crystal & space group & theory & formation energy [eV per atom] \\
\hline
CaMgS2O8 & P-3m1, trigonal & DFT (LDA) & -2.48 \\
CaAg3Au2 & Imm2 & r²SCAN-L & -0.30 \\
AuAgF6 & P312, trigonal & DFT (r2SCAN) & -1.20 \\
K2HSBr & P21/m, monoclinic & PET-MAD-S 1.6 (machine-learned potential) & -1.39 \\